| formula | space group | system | theory | remark | result |
|---|---|---|---|---|---|
| Fe7Co | P-6m2 | - | HISS | doubtful: the cells may be in different spin or electronic states, so their differences needn't come from the stated change | density of electronic states g(E) within roughly 0.4 eV on either side of the Fermi level 0.650 states/eV per atom |
| BaH4O2Br2 | C2/c | (001) surface, 15.2 Å film | r²SCAN-L | - | EA 1.67 eV |
| CaLaCo4 | F-43m | neutral Ca on the La site, 24-atom simulation cell | HSE | doubtful: the cells may be in different spin or electronic states, so their differences needn't come from the stated change | density of electronic states g(E) within roughly 0.4 eV on either side of the Fermi level 0.382 states/eV per atom; degree of spin polarisation around EF -29.31 %; total magnetization of the cell 21.22 Bohr magnetons; largest on-site spin moment 1.792 Bohr magnetons |
| Mo8CP3 | P422 | - | GGA-PBEsol | - | formation enthalpy -0.23 eV atom⁻¹ |
| FrCdP(100) surface | P4/nmm | d_slab = 20.2 Å | mBEEF | - | EA 2.47 eV |
| Hf2BiSb5 | Cm | - | r²SCAN | - | bulk modulus K 75 GPa |
| ScZr5Zn4 | P4/mmm | - | r²SCAN | - | mean atomic volume 19.5 Å3/atom |
| Sc7NiBr12 | R-3 | neutral missing Sc atom (next to 5 Br and 1 Ni), 40-atom simulation cell | HSE | - | total magnetization of the cell 1 Bohr magnetons; largest on-site spin moment 0.501 Bohr magnetons |
| Hf2TiV2Se10 | P-3m1 | - | rVV10 | - | density of electronic states g(E) within roughly 0.4 eV on either side of the Fermi level 0.491 states/eV per atom; degree of spin polarisation around EF 55.94 %; largest on-site spin moment 1.291 Bohr magnetons |
| ZrCo4Pd | F-43m | - | HSE | - | density of electronic states g(E) within roughly 0.4 eV on either side of the Fermi level 0.454 states/eV per atom; degree of spin polarisation around EF -14.27 %; largest on-site spin moment 1.995 Bohr magnetons |
| Sc3CAs | Cmcm | - | PET-OMat-S (machine-learned potential) | - | modulus of rigidity (Hill average) 58.39 GPa; VRH Young's modulus 146.0 GPa; Poisson's ratio (Hill) 0.250; speed of sound (longitudinal, polycrystalline) 6.435 km s⁻¹; isotropic aggregate VS 3.715 km s⁻¹; θD from elastic constants 473.8 K |
| CaYRh4Ge4 | Cmmm | Ir at the Rh position, 1 out of 12 | r²SCAN+rVV10 | - | density of electronic states g(E) within roughly 0.4 eV on either side of the Fermi level 0.400 states/eV per atom |
| Ag3In2Sn2(110) surface | C2/m | d_slab = 9.0 Å | GGA-PBEsol | - | calculated band gap 0.00 eV |
| YNi4B | P6/mmm | - | r²SCAN | - | unit cell dimension a 4.950 Å; lattice parameter c 6.880 Å |
| YZr2Ga9 | P4/mmm | Nb at the Zr position, 1 out of 4 | GGA-PBEsol | - | density of electronic states g(E) within roughly 0.4 eV on either side of the Fermi level 0.403 states/eV per atom |
| Sr5SSe4(100) surface | I4/mmm | d_slab = 6.5 Å | rMS-RPBEl | - | ionisation energy 3.56 eV |
| NbVO5 | P4/nmm | - | GGA-PBEsol | - | average ε∞ 5.598; isotropically averaged refractive index n(λ → ∞) 2.366 |
| CsAsH2(010) surface | Cm | d_slab = 8.9 Å | WC | - | calculated band gap 1.83 eV |
| B2 CaPd(110) surface | - | d_slab = 9.8 Å | r²SCAN+D3(BJ)-ATM | - | WF 3.06 eV |
| CaCo6Sb4 | P-6m2 | neutral missing Co atom (10-fold site), 33-atom simulation cell | GGA-PBEsol | - | density of electronic states g(E) within roughly 0.4 eV on either side of the Fermi level 0.834 states/eV per atom; degree of spin polarisation around EF -3.33 %; total magnetization of the cell 1.472 Bohr magnetons; largest on-site spin moment 0.280 Bohr magnetons |
| LaFe3B4O12 | R32 | neutral missing Fe atom, 40-atom simulation cell | TASK | not the ground state | total magnetization of the cell 22 Bohr magnetons; largest on-site spin moment 4.251 Bohr magnetons |
| B4P3As(11-20) surface | P3m1 | d_slab = 6.5 Å | r²SCAN | - | ionisation energy 5.77 eV |
| HfTaV2S8 | P2/m | sheet, 2 layers | r²SCAN+D3(BJ) | - | net magnetization 0.24 μ_B/atom |
| CaAu7 | Fm-3m | neutral missing Au atom (next to 12 Au), 32-atom simulation cell | HISS | - | density of electronic states g(E) within roughly 0.4 eV on either side of the Fermi level 0.278 states/eV per atom |